First-principles data

isolated slab with 5 metal-atom layers built from bulk P42/nmc ZrO2 in the (101) orientation, indexed with a = 3.6 Å, b = 3.6 Å, c = 5.2 Å, coverage of 1 HF per 45 Å² on each surface by one-shot HSE06 on r²SCAN+rVV10 orbitals and geometries (remark: not checked against measurements) -> surface energy σ (mean of both faces, relative to the crystal and free HF at 0 K) 0.39 J m-2, energy above the monoclinic bulk (space group P21/c), with HF referenced to the free molecule at 0 K 208.2 meV per cation, energy of the parent bulk crystal relative to the bulk monoclinic (P21/c) phase 96.6 meV per cation, average adsorption energy E_ads per HF molecule, referenced to the clean slab (negative if favourable) -2.176 eV
a free-standing (100) film of 3 cation layers cut from monoclinic (P21/c) HfO2, bare by r²SCAN+rVV10 (remark: not checked against measurements; it may have no barrier to the lower form; only metastable) -> surface energy σ (mean of both faces) 2.55 J m-2, energy difference E − Em (m: bulk monoclinic P21/c phase) 1442.7 meV per cation, energy relative to the most stable structure found for this film 365 meV per cation, absolute value of the vacuum-level discontinuity across the film 1.14 eV
unsupported monoclinic θ-Al2O3(001) film (C2/m, 6 cation layers), indexed using lattice parameters 11.8, 2.9 and 5.6 Å, 2×1 simulation cell, 5 H2O per 34 Å² added to each of the two surfaces by one-shot HSE06 on r²SCAN+rVV10 orbitals and geometries (remark: the same calculation in r2SCAN+rVV10 missed its lab check) -> surface energy σ (mean of both faces, relative to the crystal and free H2O at 0 K) -0.91 J m-2, average adsorption energy E_ads per H2O molecule, referenced to the clean slab (negative if favourable) -1.392 eV
freestanding (101)-oriented rutile TiO2 (P42/mnm) film 6 cation layers thick, 2×1 slab, coverage of 3 H2O per 50 Å² on each face by r²SCAN on r²SCAN+rVV10 geometries (remark: the same calculation in r2SCAN+rVV10 missed its lab check) -> surface energy σ (mean of both faces, relative to the crystal and free H2O at 0 K) -0.03 J m-2, average adsorption energy E_ads per H2O molecule, referenced to the clean slab (negative if favourable) -1.316 eV
Al3V(211) (I4/mmm), outer planes as cut: Al/V/Al/Al at depths of 0.0/0.4/0.8/1.2 Å, axes: 3.8 × 3.8 × 8.3 Å by RPBE//rev-vdW-DF2 (remark: not checked against measurements) -> surface energy σ (at mid-range chemical potentials) 1.88 J m-2
a free-standing (001) film of 4 cation layers cut from polar orthorhombic (Pca21) Hf0.5Zr0.5O2, polar axis c, Hf and Zr in alternate planes, with 1 × (F⁻ added on the positive face and O replaced by F on the negative face) per 26 Å² cell by r²SCAN+rVV10 (remark: not checked against measurements) -> surface energy σ (mean of both faces, relative to the crystal and free HF and H2O at 0 K) 1.26 J m-2, energy with respect to the bulk monoclinic (P21/c) phase and isolated HF and H2O molecules at 0 K 557.5 meV per cation, energy of the parent bulk crystal relative to the bulk monoclinic (P21/c) phase 39.3 meV per cation, E_vac(P+ face) − E_vac(P− face) -1.02 eV
IrSi(102) (Pnma), outer planes as cut: Ir/Ir/Si/Ir at depths of 0.0/0.5/1.1/1.4 Å, axes: 5.6 × 3.3 × 6.3 Å by r²SCAN+rVV10//rev-vdW-DF2 (remark: not checked against measurements) -> surface energy σ (at mid-range chemical potentials) 2.84 J m-2
free-standing α-Ga2O3(0001) slab (corundum, R-3c) with 5 cation layers, indexing cell: 5.0 × 5.0 × 13.4 Å, adsorbates: none by PBEsol on r²SCAN+rVV10 geometries (remark: not checked against measurements) -> surface energy σ (mean of both faces) 1.11 J m-2, energy relative to the bulk β (C2/m) phase 324.5 meV per cation, energy of the crystal that it was cut from relative to the bulk β (C2/m) phase 24.7 meV per cation, absolute value of the vacuum-level discontinuity across the film 0.00 eV
TaSi2(10-11) (P6_422), outer planes as cut: TaSi/Ta/TaSi/Si at depths of 0.0/0.6/1.2/1.7 Å by rev-vdW-DF2 (remark: not checked against measurements) -> surface energy σ (at mid-range chemical potentials) 2.88 J m-2, surface energy σ (Si-poor limit) 2.76 J m-2, surface energy σ (Si-rich limit) 3.00 J m-2
Ni2Si (Pnma), (100) surface, outer planes as cut: Ni/Ni/Ni/Si at depths of 0.0/0.4/1.1/1.3 Å, axes: 5.0 × 3.7 × 7.0 Å by rev-vdW-DF2 (remark: not checked against measurements) -> surface energy σ (at mid-range chemical potentials) 2.25 J m-2, surface energy σ (Si-poor limit) 2.12 J m-2, surface energy σ (Si-rich limit) 2.38 J m-2
unsupported (100) nanosheet of 6 cation layers taken from the Pbcn polymorph of GeO2 (isostructural with α-PbO2), indexing cell: 4.3 × 5.3 × 4.8 Å, adsorbates: none by PBEsol on r²SCAN+rVV10 geometries (remark: not checked against measurements) -> surface energy σ (mean of both faces) 1.63 J m-2, energy difference ΔE relative to the bulk tetragonal rutile (P42/mnm) phase 529.5 meV per cation, energy of the parent bulk crystal relative to bulk rutile (P42/mnm) 98.0 meV per cation, absolute value of the vacuum-level discontinuity across the film 0.01 eV
PtSi(011) (Pnma), outer planes as cut: Pt2/Pt2/Si2/Si2 at depths of 0.0/0.4/1.2/2.2 Å, axes: 5.7 × 3.6 × 6.0 Å by r²SCAN+rVV10//rev-vdW-DF2 (remark: not checked against measurements) -> surface energy σ (at mid-range chemical potentials) 2.11 J m-2